Compound; Symmetry; System; Theory; Remark; Result
TaVPd10; No. 12; same cell size and shape as HfTaPd10; PET-OMat-S (machine-learned potential); without LO-TO splitting; highest optical phonon frequency at Γ 211 1/cm
SrSbNO2; No. 46; -; PET-OMAD-S (machine-learned potential); -; softest optical mode frequency at q = 0 (negative if unstable) -75.38 1/cm